* Zn2AgSc (Fm-3m), (110) surface, thickness t = 13.5 Å: DFT (r2SCAN) mean distance to the nearest neighbour 2.728 Å, distance between the film's outermost nuclei 11.59 Å, shortest distance between two atoms 2.674 Å
* AlIn3As4 (Amm2): MS-PBEl volume 27.4 Å³ per atom
* Mg4TiPt5 (P4/mmm), (110) surface, 8.3 Å film: DFT-PBEsol surface energy 1.67 J/m²
* Fe3CrSb4 (P-3m1): WC density of states within about 0.4 eV of the Fermi level 1.138 states/eV per atom, spin polarisation near the Fermi level -43.98 %, largest spin moment on one atom 3.250 μB
* D022 Ni3W: MACE-MPA-0 (machine-learned potential) shear modulus (Hill average) 108.4 GPa, Young's modulus (Hill average) 284.6 GPa, elastic constant C11 339.5 GPa, elastic constant C12 213.4 GPa, elastic constant C13 195.7 GPa, elastic constant C33 395.9 GPa
* CaLa2Ni2 (Cmmm): vdW-DF-cx density of states within about 0.2 eV of the Fermi level 0.931 states/eV per atom
* TiVZn4 (P4/mmm), (101) surface, 10.6 Å film: DFT-PBEsol density of states within about 0.2 eV of the Fermi level 0.842 states/eV per atom
* BaSrPd2Zn2 (P-3m1), neutral Sr-on-Ba antisite, 24-atom cell, from the pure elements: MS-PBEl (remark: doubtful: it includes the strain energy of another functional's geometry) formation energy -0.08 eV
* InGa2P3 (P2), neutral O interstitial, 24-atom cell, from the pure elements: hybrid DFT (HSE06) (remark: doubtful: it includes the strain energy of another functional's geometry) formation energy -1.20 eV
* Ca2Pt4ZnSn3 (C222), In substituting for Sn (4-fold site), 1 in 9: DFT-PBEsol substitution energy 0.27 eV
* SnBe2SiAs4 (I-4), point defect Bi_As, Bi doping level: 25%: hybrid DFT (HSE06) calculated widest gap near the Fermi level 0.696 eV, calculated gap between filled and empty levels 0.696 eV
* Cr3N (P6322), (11-20) surface, thickness t = 6.9 Å: HSE12s density of states within about 0.2 eV of the Fermi level 0.403 states/eV per atom
* Ba2TbSbO6 (Fm-3m): r²SCANh (remark: doubtful) calculated widest gap near the Fermi level 3.523 eV
* Sn6Au2NiPd6 (P3m1), point defect In_Sn (site 4 of 6), 1 of 18 replaced: PET-OMat-S (machine-learned potential) substitution energy -0.10 eV
* Ta4Pd (Fmmm), (010) surface, 9.0 Å film: HISS density of states within about 0.2 eV of the Fermi level 0.789 states/eV per atom
* RbO3 (rubidium ozonide) (P21/c), (001) surface, thickness t = 7.4 Å: DFT-PBEsol surface energy 0.09 J/m²